With r²SCAN, we obtain for Ti on W's site in 2H-WS2 (space group P63/mmc) (net spin 0 μB at charge 0 and 1 μB at charge -1) (remark: such values missed their lab check) a full width at half maximum of the emission band at 0 K for electron capture at charge 0 of 0.03 eV and a full width at half maximum of the emission band at 0 K for hole capture at charge -1 of 0.03 eV.

With HISS, we obtain for fluorine incorporated on the oxygen sublattice (F$_{O}$) in hexagonal La$_2$O$_3$ (on O bonded to 6 La at 2.73 Å on average, magnetization 1 μB per cell at charge 0 and 0 μB per cell at charge -1, not the lowest-energy form at charge -1) (remark: the host also self-traps holes; such values missed their lab check) a full width at half maximum of the emission band at 0 K for hole capture at charge -1 of 0.43 eV.

With HISS, we obtain for the carbon-chlorine pair (C$_{Si}$–Cl$_{C}$) in 4H-SiC (hexagonal C site plus cubic (k) Si site, M(q = 0) = 1 μ_B, M(q = -1) = 0 μ_B) (remark: the same atoms are lower as another defect; depends on the cell's size; such values missed their lab check) a full width at half maximum of the emission band at 0 K for hole capture at charge -1 of 0.52 eV.

Calculations on aluminum on the nitrogen site (Al$_{N}$) in wurtzite AlN (total magnetization (μB): 1 for q = -1, 0 for q = -2) with DD-r2SCAN (remark: such values missed their lab check) yield a full width at half maximum of the emission band at 0 K for electron capture at charge -1 of 0.49 eV and a full width at half maximum of the emission band at 0 K for hole capture at charge -2 of 0.50 eV.

Calculations on the silver-vacancy pair (Ag$_{Zn}$–V$_{Zn}$) in wurtzite ZnO (total magnetization (μB): 1 for q = -2, 0 for q = -3) with HSE (remark: the pair isn't bound at some charges; such values missed their lab check) yield a full width at half maximum of the emission band at 0 K for hole capture at charge -3 of 0.35 eV.

With HISS, we obtain for the silicon-vacancy pair (Si$_{Hf}$–V$_{O}$) in ordered Hf$_{0.5}$Zr$_{0.5}$O$_2$ (space group Pc) (O site, CN = 2 Hf + 2 Zr, ⟨d⟩ = 2.19 Å, M = 1 μB (q = +1) and 0 μB (q = 0), metastable geometry for q = 0) (remark: one charge is never the lowest (negative U); such values missed their lab check) a full width at half maximum of the emission band at 0 K for electron capture at charge +1 of 0.48 eV.

Calculations on tellurium incorporated on the oxygen sublattice (Te$_{O}$) in bixbyite In$_2$O$_3$ (space group Ia$\bar{3}$) (total magnetization (μB): 1 for q = +1, 0 for q = 0) with r²SCAN (remark: one charge is never the lowest (negative U); the host also self-traps holes; such values missed their lab check) yield a full width at half maximum of the emission band at 0 K for hole capture at charge 0 of 0.34 eV.

With HSE, we obtain for the oxygen-vacancy pair (O$_{N}$–V$_{Ga}$) in wurtzite GaN (space group P6$_3$mc) (total magnetization (μB): 2 for q = 0, 1 for q = -1) (remark: the spin is unsure; such values missed their lab check) a full width at half maximum of the emission band at 0 K for hole capture at charge -1 of 0.33 eV.

With DD-r2SCAN, we obtain for tin incorporated on the phosphorus sublattice (Sn$_{P}$) in zinc-blende GaP (space group F$\bar{4}$3m) (total magnetization (μB): 1 for q = 0, 0 for q = -1) (remark: such values missed their lab check) a full width at half maximum of the emission band at 0 K for electron capture at charge 0 of 0.20 eV and a full width at half maximum of the emission band at 0 K for hole capture at charge -1 of 0.14 eV.

With HISS, we obtain for titanium incorporated on the yttrium sublattice (Ti$_{Y}$) in cubic Y$_2$O$_3$ (on Y bonded to 6 O at 2.28 Å on average, magnetization 0 μB per cell at charge +1 and 1 μB per cell at charge 0) (remark: such values missed their lab check) a full width at half maximum of the emission band at 0 K for electron capture at charge +1 of 0.69 eV.

With HISS, we obtain for silicon incorporated on the hafnium sublattice (Si$_{Hf}$) in ferroelectric orthorhombic HfO$_2$ (total magnetization (μB): 1 for q = -1, 0 for q = -2) (remark: such values missed their lab check) a full width at half maximum of the emission band at 0 K for hole capture at charge -2 of 0.64 eV.

With DD-r2SCAN, we obtain for osmium incorporated on the titanium sublattice (Os$_{Ti}$) in antiferrodistortive SrTiO$_3$ (total magnetization (μB): 2 for q = +2, 3 for q = +1) (remark: depends on the cell's size; may include a distortion of the host itself; such values missed their lab check) a full width at half maximum of the emission band at 0 K for electron capture at charge +2 of 0.56 eV.